Computed values

When an O atom (bonded to 1 In and 2 Ga; 3.11 Å from the defect) at interstitial H (charge +1; as a hydroxyl; nearest metals Ga at 2.3 Å, Ga at 2.4 Å, Ga at 2.7 Å, Ga at 3.0 Å and Ga at 3.0 Å) in amorphous indium gallium zinc oxide with an atomic ratio of In:Ga:Zn = 1:4:1 is calculated with HSE06 on r2SCAN geometries (remark: such values missed their lab check; a learned potential made the glass), the NQCC C_Q for ¹⁷O is 3.23 MHz. When acidic hydrolytic cleavage of the Hf-O bond joining Hf(OH)3 and OSi(OH)3 by H3O⁺ in aqueous solution, as a cluster model of hafnium silicate (hydrolytic pathway, 1 M etchant, 3 added explicit waters) is calculated with ωB97M-V/C-PCM//B3LYP-D4 (remark: this method missed its lab check; the metal has fewer neighbors than in many solids, so may react far more easily than its film; the metal may hold too few waters; ωB97M-V's barriers on metals are below measured ones; forms with a further bridge, which can be much lower, were left out), the Gibbs free energy barrier at 25 °C (largest rise from the reactants or any preceding minimum) is 59.7 kJ/mol and the base-10 logarithm of the per-bond Eyring rate in s⁻¹ at 25 °C and an etchant concentration of 1 mol L⁻¹ is 2.3. When oxygen vacancy in amorphous In–Ga–Zn–O (In:Ga:Zn = 5:1:6) (structure 2, 162 atoms per cell) is calculated with HSE06 + transition-state theory with r2SCAN prefactors (remark: a learned potential made the glass; not checked against measurements; corrected for the glass's own relaxation), the common logarithm of the defect's effective diffusion coefficient in cm² s⁻¹, 200 °C, EF = EC, trapping at charge 0 included is -16.0. We ran HSE06 on the complex formed by an Al atom occupying a Mg lattice site and a Sc atom occupying a Mg lattice site in MgO (charge +1, spin 1/2, about C2v symmetry, nucleus: Mg with 6 O at 2.08 to 2.35 Å, 2.99 Å from the atom with the most spin, mean of 2 alike) (remark: the isotropic part lacks core polarization) and found that its A_iso(²⁵Mg) is -3.55 MHz and its b(²⁵Mg) = (A∥ − a)/2 is -0.47 MHz. We ran RPBE on the C-doped Σ11(332)[1-10] symmetric tilt grain boundary in bcc W (solute coverage 1.06 atoms/nm²) (remark: the same calculation in r2SCAN missed its lab check) and found that its most negative segregation energy among the sites, from the most stable site in bulk W (negative = attractive) is -2.59 eV. When the reaction I(g) → I(surface) on initially unpassivated, dimerized silicon (100) in the buckled p(2×2) structure, after adsorbing 5.1 iodine atoms per nm² (A = 1.18 nm² per surface cell) is calculated with HSE06//r2SCAN+rVV10 (remark: r2SCAN+rVV10 missed its lab check on metals), the mean energy of reaction for building up this coverage from zero is -2.80 eV. When the recoil ejection of Si from the surface of amorphous SiO2 with 4.1 Si-CH3 per nm² (kick along the outward normal to the Si atom, which has 4 Si-O bonds to the surface and lies 5.60 Å below the highest atom, 1.45 nm² cell at 0 K) is calculated with PBEsol on r2SCAN geometries (remark: not checked against measurements; a learned potential made the glass), the energy to remove a neutral Si atom to infinity without relaxation is 21.42 eV. When the reaction Ru(cymene)(chd)(g) + 21/2 CH3OH(g) → Ru(s) + 21/2 CO(g) + 16 CH4(g) (chd: 1,3-cyclohexadiene, cymene: p-cymene) is calculated with optB88-vdW//rev-vdW-DF2 (remark: this method missed its lab check, putting depositions too far uphill), the reaction energy (electronic) is -0.28 eV, the free energy of reaction, ΔGr, at 200 °C and a partial pressure of 1 bar for each gas is -12.04 eV, the free energy of reaction, ΔGr, at 300 °C and a partial pressure of 1 bar for each gas is -14.14 eV and the free energy of reaction, ΔGr, at 400 °C and a partial pressure of 1 bar for each gas is -16.23 eV. We ran r2SCAN on the Na interstitial in tetragonal Mo2N [I4_1/amd] (remark: not checked against measurements; the host's order may not be its lowest; the perfect host can distort, which makes this less sure; the ideal crystal is unstable in this method) and found that its solution energy of Na relative to bulk Na is 6.27 eV. We ran r2SCAN on the complex formed by a Ga atom occupying a Si lattice site and the H interstitial in 4H-SiC [P6_3mc] (lowest formation energy configuration for each q) (remark: not checked against measurements) and found that its P_min (q = 0), lowest principal value of the elastic dipole tensor Pij (P > 0 for expansion) is 6.8 eV, its intermediate eigenvalue of the elastic dipole tensor in charge state 0 (positive for lattice expansion) is 11.2 eV and its P1 in the 0 charge state (elastic dipole principal values ordered P1 ≥ P2 ≥ P3, positive for dilatation of the crystal) is 14.5 eV. When the aqueous cleavage of the Si-Ge bond of SiF3-Ge(SiH3)3 (a cluster model of SiGe) by F⁻ (3 further explicit waters, etchant at 1 mol/L, associative path) is calculated with ωB97M-V/C-PCM//B3LYP-D4 (remark: this method missed its lab check; rough, as its top isn't a saddle; ωB97M-V's barriers for Ge and SiGe are far above those from measured etch rates), the Gibbs free energy barrier at 25 °C (largest rise from the reactants or any preceding minimum) is 36.2 kJ/mol and the base-10 logarithm of the per-bond Eyring rate in s⁻¹ at 25 °C and an etchant concentration of 1 mol L⁻¹ is 6.5. When the reaction Cl(g) → Cl(surface) on CoSi2(111) with Si–Co–Si trilayer termination and 3.6 Cl atoms nm⁻² adsorbed on the initially clean surface (A = 1.10 nm² per surface cell) is calculated with RPBE//r2SCAN+rVV10 (remark: not checked against measurements), the mean energy of reaction for building up this coverage from zero is -2.84 eV.